DFT results

- cyclo[CH2CH2CHCHCH2CHCHCH]* + * → cyclo[CCH2CH2CHCHCHCH2CH]* + H* over Ir(100): RPBE//rev-vdW-DF2 activation barrier from the adsorbed reactant 0.77 eV
- dissociation step SiH(CH3)3(ad) → SiH(CH3)2(ad) + CH3(ad) on Ru(0001) precovered with 5.9 × 10¹⁴ CH3/cm², 1.02 nm² surface supercell: optB88-vdW//rev-vdW-DF2 (remark: the same calculation in rev-vdW-DF2 missed its lab check on clean surfaces' barriers; an adsorbed state may be short-lived; only an estimate, as no saddle converged) activation barrier from the adsorbed reactant 0.72 eV
- the reaction CH3OH* → CH2OH* + H* on Mo(110) precovered with 6.2 I per nm², 1.12 nm² cell: optB88-vdW//rev-vdW-DF2 (remark: the same calculation in rev-vdW-DF2 missed its lab check on clean surfaces' barriers) activation barrier from the adsorbed reactant 1.20 eV, reverse activation barrier from the separately adsorbed products 1.02 eV, energy of the transition state relative to the gas-phase reactant 0.62 eV, energy of the transition state less that on the clean surface, both relative to the gas 0.71 eV
- H loss from adsorbed SiH3CH3 to give SiH2CH3* and H* on the Ni/Si termination of NiSi(111) after preadsorption of 8.6 CO/nm², 1.16 nm² surface supercell: optB88-vdW//rev-vdW-DF2 (remark: the same calculation in rev-vdW-DF2 missed its lab check on clean surfaces' barriers; the surface itself rearranges) activation barrier from the adsorbed reactant 1.09 eV, energy of the transition state relative to the gas-phase reactant 0.62 eV, energy of the transition state less that on the clean surface, both relative to the gas 0.75 eV
- the reaction Cu(Me-amd)* → Cu(CH3NC(CH3)NCH2)* + H* on Al-terminated θ-CuAl2(001) precovered with 6.2 C2H5 per nm², 1.46 nm² cell, Me-amd: N,N'-dimethylacetamidinate: r2SCAN+rVV10//rev-vdW-DF2 (remark: the same calculation in rev-vdW-DF2 missed its lab check on clean surfaces' barriers; the surface itself rearranges; the layer rearranges into a higher form than its reference, and a lower one may exist; the layer has a lower arrangement that the search missed) activation barrier from the adsorbed reactant 1.60 eV
- Hhfac(ads) → hfac(ads) + H(ads) on Rh(100), Hhfac: hexafluoroacetylacetone (enol), hfac: hexafluoroacetylacetonate: r2SCAN+rVV10//rev-vdW-DF2 (remark: the same calculation in rev-vdW-DF2 missed its lab check) activation barrier from the adsorbed reactant 0.95 eV, energy of the transition state relative to the gas-phase reactant -2.11 eV
- reaction Cu(C2H4)* → Cu* + C2H4* on Al/Cu-terminated η2-CuAl(001) (axes b < c < a): optB88-vdW//rev-vdW-DF2 (remark: the same calculation in rev-vdW-DF2 missed its lab check) activation barrier from the adsorbed reactant 0.47 eV